{"compound": "Fe2TiSi", "space_group": "Fm-3m, #225", "system": "In_Si center, under the most favorable growth conditions for the defect", "method": "r2SCAN with HSE06 band edges", "formation energy with Fermi level at valence band top (charge 0) [eV]": 2.58, "formation energy with Fermi level at valence band top (charge -1) [eV]": 2.58}
{"compound": "L21 MgNi2Sn", "system": "dilute limit of Rh doping", "method": "r²SCAN", "remark": "it replaces Ni; with a chemical potential of -0.03 eV for the replaced atom", "heat of solution from its element [eV]": -0.75}
{"compound": "alpha-aluminum oxide", "space_group": "R-3c, #167", "system": "(Ge_Al + La_Al) complex", "method": "r²SCAN", "remark": "some electrons of Ge_Al–La_Al(-3) may be the host's own", "metastable transition level above valence band (-2/-3) [eV]": 6.64}
{"compound": "MgCd3O4", "space_group": "P-43m", "system": "(210) surface, ending in Cd (out of MgCd) over O, half a plane of Cd and O, from the bulk band edges", "method": "r²SCAN", "ionization energy [eV]": 5.47}
{"compound": "KSi2P3", "space_group": "C2/c, #15", "system": "P_i center", "method": "HSE", "transition level above valence band (+1/0) [eV]": 1.57, "transition level below conduction band (+1/0) [eV]": 0.11, "transition level above valence band (0/-1) [eV]": 1.59, "transition level below conduction band (0/-1) [eV]": 0.09}
{"compound": "molybdenite (molybdenum disulphide)", "space_group": "P63/mmc, #194", "system": "Pd_i center, under the most favorable growth conditions for the defect", "method": "r2SCAN+rVV10 with HSE06 band edges", "remark": "further charges may be stable", "formation energy with Fermi level in mid gap [eV]": 1.20}
{"compound": "LiPd2Tl", "space_group": "I4/mmm", "system": "(101) surface, ending in Li over Pd and, on the other side, ending in Pd over Tl", "method": "r²SCAN", "mean surface energy [J/m²]": 1.03, "mean tensile surface stress averaged over directions [N/m]": -0.4}
{"compound": "BaMg2Sb2(10-10)", "space_group": "P-3m1, #164", "system": "top layer half a plane of Ba, then MgSb", "method": "r2SCAN+rVV10", "tensile surface stress averaged over directions [N/m]": -0.1}
{"compound": "BaSr2MgSi2O8(10-10)", "space_group": "P-3m1, #164", "system": "top layer half a plane of BaMg, then 2 O and SrSiO2", "method": "r²SCAN", "filled surface states above valence top [eV]": 0.18, "tensile surface stress averaged over directions [N/m]": -0.3}
{"compound": "Sr2CrMoO6(001)", "space_group": "C2/m, #12", "system": "top layer half a plane of Cr, then O, from the bulk band edges", "method": "r2SCAN+U", "electron affinity [eV]": 2.30}
{"compound": "Nb4N5(001)", "space_group": "I4/m, #87", "system": "top layer Nb4N5, then Nb4N5", "method": "r²SCAN", "surface energy [J/m2]": 1.34}
{"compound": "BaSrZn2O2Se2", "space_group": "P3m1", "system": "N on O's site, site 1c at 2/3 1/3 0.93, in the growth that favours it most", "method": "r2SCAN with HSE06 band edges", "formation energy with Fermi level at valence band top (charge +1) [eV]": 2.42, "formation energy with Fermi level at valence band top (charge 0) [eV]": 2.97, "formation energy with Fermi level at valence band top (charge -1) [eV]": 4.80}
{"compound": "La5Sb3(0001)", "space_group": "P63/mcm, #193", "system": "top layer half a plane of La, then La3Sb3", "method": "r2SCAN+rVV10", "surface energy [J/m2]": 0.93}
{"compound": "Sc6P3Se2S", "space_group": "C2/m, #12", "system": "neutral V_S center, S-rich growth conditions", "method": "r²SCAN", "unrelaxed formation energy [eV]": 4.71, "change of net moment [μB]": 0.0}
{"compound": "YCu4Au(100)", "space_group": "F-43m, #216", "system": "top layer Y, then 2 Cu and, on the other side, top layer 2 Cu, then Au", "method": "r²SCAN", "mean surface energy [J/m²]": 1.63, "mean tensile surface stress averaged over directions [N/m]": 1.7}
{"compound": "C30H26Cu3N4O10(01-1)", "space_group": "P-1, #2", "system": "top layer H (out of CH), then H (out of CH2), half a plane of H, C, C (out of CH) and 2 H", "method": "r2SCAN+rVV10", "moment within spheres of topmost atoms (Cu) [μB]": 0.64}
{"compound": "Bi2MgO4", "space_group": "C2/m, #12", "system": "O_i center", "method": "HSE", "remark": "further charges may be stable", "transition level above valence band (+4/+2) [eV]": 0.38, "transition level below conduction band (+4/+2) [eV]": 2.85, "transition level above valence band (+2/0) [eV]": 1.14, "transition level below conduction band (+2/0) [eV]": 2.09, "transition level above valence band (0/-1) [eV]": 1.35, "transition level below conduction band (0/-1) [eV]": 1.88}
{"compound": "K2Ni3S4(001)", "space_group": "Fddd, #70", "system": "top layer K, then 2 S", "method": "r²SCAN", "surface energy [J/m2]": 0.10}
{"compound": "Ga4TiO8", "space_group": "C2/m, #12", "system": "Ga_i center", "method": "r2SCAN with HSE06 band edges", "remark": "further charges may be stable", "transition level above valence band (+3/+1) [eV]": 3.16, "transition level below conduction band (+3/+1) [eV]": 1.10}
{"compound": "HgZnTe2", "space_group": "P-4m2", "system": "Te on Zn's site", "method": "r2SCAN+rVV10 with HSE06 band edges", "remark": "further charges may be stable", "transition level above valence band (+2/+1) [eV]": 0.01, "transition level below conduction band (+2/+1) [eV]": 0.96, "transition level above valence band (+1/0) [eV]": 0.25, "transition level below conduction band (+1/0) [eV]": 0.72}
{"compound": "Mg2CdO3(010)", "space_group": "Cc, #9", "system": "top layer MgCdO, then O, from the bulk band edges", "method": "HSE", "electron affinity [eV]": 3.37}
{"compound": "Pb5Ti5O14", "space_group": "P1, #1", "system": "Cl_O center, 1a site (0.42, 0.78, 0.89), most favorable growth conditions for the defect", "method": "r2SCAN with HSE06 band edges", "remark": "further charges may be stable", "formation energy with Fermi level at valence band top (charge +1) [eV]": 1.54, "formation energy with Fermi level at valence band top (charge 0) [eV]": 2.58}
{"compound": "calcium magnesium nitride", "space_group": "P-3m1, #164", "system": "V_N center", "method": "HSE", "transition level above valence band (+3/+2) [eV]": 0.02, "transition level below conduction band (+3/+2) [eV]": 3.24, "transition level above valence band (+2/+1) [eV]": 0.77, "transition level below conduction band (+2/+1) [eV]": 2.48, "transition level above valence band (+1/0) [eV]": 3.24, "transition level below conduction band (+1/0) [eV]": 0.01}
{"compound": "Sr3Ge2N2", "space_group": "P21/m", "system": "(100) surface, ending in Ge over Sr", "method": "r²SCAN", "tensile surface stress averaged over directions [N/m]": 0.1}